DFT results

| formula | space group | system | theory | remark | result |
|---|---|---|---|---|---|
| InGaAl2N4 | Amm2 | -0.5% biaxial strain in the (001) plane | DFT (r2SCAN) | - | calculated direct band gap 2.138 eV |
| CoPt2 | Immm | on the lattice of RhPt2 | PBEsol+DMFT | - | largest local d moment surviving at long times in the paramagnet 1.603 Bohr magnetons; maximum equal-time d-shell moment 1.931 Bohr magnetons; mass enhancement m*/m 2.912 |
| Zr₃Sn | P6₃/mmc | - | DFT (r2SCAN) | - | electronic density of states near the Fermi level (within about 0.2 eV) 0.809 states/eV per atom |
| Ga₃Bi₃TeSe₅ | Cm | - | evGW@r²SCAN | - | calculated band-gap energy 0.32 eV |
| La₂PBr₂ | C2/m | - | r²SCAN+D3(BJ) | - | length of lattice vector a 7.357 Å; lattice parameter b 4.254 Å; c-axis length 10.06 Å; calculated density 4.941 g/cm^3; ⟨d_NN⟩ 3.002 Å; P–neighbour distance averaged over the 6 closest atoms 2.950 Å |
| Pb₂GeTe₂F₂ | P4̄m2 | at the lattice parameters of Ba₂GeTe₂F₂ | LC-ωPBE | - | calculated band-gap energy 4.41 eV |
| YSc₂AlN₄ | R3m | - | TM | - | mean atomic volume 11.4 Å^3/atom |
| Pb₃Ga₃Ge₂SbO₁₄ | P321 | - | TPSS | doubtful: it includes the strain energy of another functional's geometry | formation energy per atom -1.63 eV per atom |
| In3AlSbPAs2 | Cm | - | hybrid DFT (HSE06) | - | calculated band-gap energy 0.46 eV |
| CoNiZn2 | P4/mmm | - | PET-OMat-S (machine-learned potential) | - | bulk modulus K 152 GPa |
| PdAu₂In | F4̄3m | - | hybrid DFT (HSE06) | - | electronic density of states near the Fermi level (within about 0.2 eV) 0.270 states/eV per atom; ⟨v_F⟩ 13.99 10⁵ m/s; energy per atom referenced to the P4/mmm structure 15.78 meV per atom |
| Hg4S2SeTe | Cm | - | DFT-PBEsol | without LO-TO splitting | highest Γ-point phonon frequency 253 cm^-1 |